Formula	System	Method	Remark	Result
amorphous ternary oxide containing gallium and zinc in a mole ratio of 1 to 2	Zn atom (bonded to 4 O; 3.67 Å from the defect) at an O vacancy holding one H (charge -1; as H on metal; the missing O was bonded to 3 Ga; nearest metals Ga at 1.5 Å, Ga at 1.9 Å, Ga at 2.0 Å, Zn at 2.5 Å and Zn at 3.4 Å)	LAK on r2SCAN geometries	such values missed their lab check; a learned potential made the glass; it may ionize in a larger cell; metals trap two of the electrons, and in HSE06 such forms are almost never as stable as charge +1	⁶⁷Zn quadrupole coupling C_Q (eQV_zz/h) 19.0 MHz
amorphous ternary oxide containing indium and zinc in a mole ratio of 1 to 5	Zn atom (bonded to 4 O; 3.61 Å from the defect) at interstitial H (charge -1; as a hydroxyl; nearest metals Zn at 2.5 Å, Zn at 2.6 Å, Zn at 2.6 Å, Zn at 2.7 Å and In at 2.7 Å)	LAK on r2SCAN geometries	such values missed their lab check; a learned potential made the glass; it may ionize in a larger cell; metals trap two of the electrons, and in HSE06 such forms are almost never as stable as charge +1; includes a lasting rearrangement of the glass	⁶⁷Zn quadrupole coupling C_Q (eQV_zz/h) 17.3 MHz
amorphous ternary oxide containing indium and zinc in a mole ratio of 1 to 2	Zn atom (bonded to 4 O; 3.42 Å from the defect) (the lower in coupling of 2 such) at an O vacancy holding one H (charge -1; as H on metal; the missing O was bonded to 4 Zn; nearest metals Zn at 1.8 Å, Zn at 1.8 Å, Zn at 2.0 Å, Zn at 2.1 Å and Zn at 2.9 Å)	r2SCAN	such values missed their lab check; a learned potential made the glass; it may ionize in a larger cell; metals trap two of the electrons, and in HSE06 such forms are almost never as stable as charge +1	⁶⁷Zn quadrupole coupling C_Q (eQV_zz/h) -22.2 MHz; EFG asymmetry parameter η 0.17
amorphous 5:1:3 indium-gallium-zinc oxide	Zn atom (bonded to 5 O; to 4 O without the defect; 3.78 Å from the defect) at an O vacancy holding two H (charge 0; as two H on metals; the missing O was bonded to 2 In and 2 Zn; nearest metals In at 2.1 Å, Zn at 2.3 Å, In at 2.4 Å, Zn at 2.6 Å and Zn at 3.7 Å)	HSE06 on r2SCAN geometries	such values missed their lab check; a learned potential made the glass	⁶⁷Zn quadrupole coupling C_Q (eQV_zz/h) -17.5 MHz
amorphous 3:1:2 indium-gallium-zinc oxide	Zn atom (bonded to 4 O; 3.98 Å from the defect) at an O vacancy (charge 0; the missing O was bonded to 4 In; nearest metals In at 2.0 Å, In at 2.1 Å, In at 2.2 Å, In at 2.6 Å and Ga at 3.5 Å)	LAK on r2SCAN geometries	such values missed their lab check; a learned potential made the glass; includes a lasting rearrangement of the glass	⁶⁷Zn quadrupole coupling C_Q (eQV_zz/h) -17.5 MHz
amorphous 1:1:2 indium-gallium-zinc oxide	Zn atom (bonded to 4 O; 3.95 Å from the defect) at interstitial H (charge +1; as a hydroxyl; nearest metals Ga at 2.4 Å, Zn at 2.5 Å, Ga at 2.7 Å, Zn at 2.8 Å and In at 2.9 Å)	LAK on r2SCAN geometries	such values missed their lab check; a learned potential made the glass	⁶⁷Zn quadrupole coupling C_Q (eQV_zz/h) 24.9 MHz
amorphous ternary oxide containing gallium and zinc in a mole ratio of 1 to 5	Zn atom (bonded to 4 O; 3.74 Å from the defect) at an O vacancy (charge +2; the missing O was bonded to 1 Ga and 3 Zn; nearest metals Zn at 1.8 Å, Zn at 2.1 Å, Zn at 2.3 Å, Ga at 2.5 Å and Zn at 3.2 Å)	LAK on r2SCAN geometries	such values missed their lab check; a learned potential made the glass	⁶⁷Zn quadrupole coupling C_Q (eQV_zz/h) 16.1 MHz
amorphous 3:1:1 indium-gallium-zinc oxide	Zn atom (bonded to 4 O; 3.79 Å from the defect) at an O vacancy with one H 2.2 Å away (charge -1; as H on metal; the missing O was bonded to 2 In and 1 Zn; the metals nearest to the vacant site are In at 1.6 Å, Zn at 1.7 Å, In at 2.4 Å, Ga at 3.3 Å and In at 3.5 Å)	r2SCAN	such values missed their lab check; a learned potential made the glass; it may ionize in a larger cell; metals trap two of the electrons, and in HSE06 such forms are almost never as stable as charge +1	⁶⁷Zn quadrupole coupling C_Q (eQV_zz/h) 19.9 MHz; EFG asymmetry parameter η 0.73
amorphous ternary oxide containing indium and zinc in a mole ratio of 1 to 3	Zn atom (bonded to 4 O at 1.92 to 2.02 Å) (the lower in coupling of 2 such), quenched structure 6, no defects	r2SCAN	such values missed their lab check; a learned potential made the glass	⁶⁷Zn quadrupole coupling C_Q (eQV_zz/h) 7.4 MHz; EFG asymmetry parameter η 0.85
amorphous ternary oxide containing indium and zinc in a mole ratio of 5 to 1	Zn atom (bonded to 4 O; 3.37 Å from the defect) at interstitial H (charge -1; as a hydroxyl; nearest metals In at 2.6 Å, In at 3.0 Å, In at 3.0 Å, In at 3.3 Å and In at 3.3 Å)	LAK on r2SCAN geometries	such values missed their lab check; a learned potential made the glass; the structure isn't a minimum in HSE06; it may ionize in a larger cell; metals trap two of the electrons, and in HSE06 such forms are almost never as stable as charge +1; includes a lasting rearrangement of the glass	⁶⁷Zn quadrupole coupling C_Q (eQV_zz/h) -22.0 MHz
a-InGaZnO4 at a low density of 5.53 g/cm³	Zn atom (bonded to 4 O; 1.51 Å from the defect) at an O vacancy (charge +2; the missing O was bonded to 1 In, 1 Ga and 2 Zn; nearest metals Zn at 1.5 Å, Ga at 2.3 Å, In at 2.4 Å, Ga at 3.2 Å and Zn at 3.3 Å)	HSE06 on r2SCAN geometries	such values missed their lab check; a learned potential made the glass	⁶⁷Zn quadrupole coupling C_Q (eQV_zz/h) -17.8 MHz
amorphous In-Zn oxide (In:Zn = 2:1)	Zn atom (bonded to 4 O; 2.37 Å from the defect) at interstitial H (charge -1; as a hydroxyl; nearest metals Zn at 2.4 Å, Zn at 2.7 Å, Zn at 2.7 Å, In at 2.8 Å and In at 2.9 Å)	HSE06 on r2SCAN geometries	such values missed their lab check; a learned potential made the glass; it may ionize in a larger cell; metals trap two of the electrons, and in HSE06 such forms are almost never as stable as charge +1; includes a lasting rearrangement of the glass	⁶⁷Zn quadrupole coupling C_Q (eQV_zz/h) -23.7 MHz
amorphous 4:1:1 indium-gallium-zinc oxide	Zn atom (bonded to 4 O; 3.41 Å from the defect) at an O vacancy holding two H (charge 0; as two H on metals; the missing O was bonded to 4 In; nearest metals In at 2.1 Å, In at 2.2 Å, In at 2.3 Å, In at 2.4 Å and Ga at 3.2 Å)	HSE06 on r2SCAN geometries	such values missed their lab check; a learned potential made the glass; the sign means little, as η is near 1	⁶⁷Zn quadrupole coupling C_Q (eQV_zz/h) 13.0 MHz
amorphous In-Ga-Zn oxide (In:Ga:Zn = 5:1:6)	Zn atom (bonded to 4 O; 3.17 Å from the defect) at an O vacancy (charge +2; the missing O was bonded to 2 In and 2 Zn; nearest metals In at 2.2 Å, Zn at 2.5 Å, Zn at 2.5 Å, Zn at 2.9 Å and Zn at 3.2 Å)	r2SCAN	such values missed their lab check; a learned potential made the glass; includes a lasting rearrangement of the glass	⁶⁷Zn quadrupole coupling C_Q (eQV_zz/h) 22.5 MHz; EFG asymmetry parameter η 0.67
amorphous In-Zn oxide (In:Zn = 1:1)	Zn atom (bonded to 4 O at 1.84 to 2.06 Å), defect-free, quenched sample 5	HSE06 on r2SCAN geometries	such values missed their lab check; a learned potential made the glass	⁶⁷Zn quadrupole coupling C_Q (eQV_zz/h) -29.1 MHz
amorphous 1:3:2 indium-gallium-zinc oxide	Zn atom (bonded to 4 O at 1.94 to 2.04 Å), quenched structure 8, no defects	HSE06 on r2SCAN geometries	such values missed their lab check; a learned potential made the glass	⁶⁷Zn quadrupole coupling C_Q (eQV_zz/h) 14.5 MHz